DFT results

* triclinic B3KS5 in P1, no. 1: DD-RSH-CAM calculated widest gap near the Fermi level 4.517 eV, calculated gap between filled and empty levels 4.517 eV
* orthorhombic Ga5AlP6 (gallium aluminum phosphide) in Pmm2, no. 25, N(P) (site 1 of 4), sublattice concentration 1/12: SOGGA11 calculated widest gap near the Fermi level 0.338 eV, calculated gap between filled and empty levels 0.338 eV
* Ca2SnO4 in Pbam, Zn substituting for Ca, 1 in 8: B3LYP calculated widest gap near the Fermi level 4.520 eV, calculated gap between filled and empty levels 4.520 eV; vs observed: undoped Ca2SnO4 (Pbam): band gap = 5.05 eV
* rhombohedral Ba2LaTaO6 (barium lanthanum tantalum oxide) in R-3, no. 148: HISS calculated widest gap near the Fermi level 5.946 eV, calculated gap between filled and empty levels 5.946 eV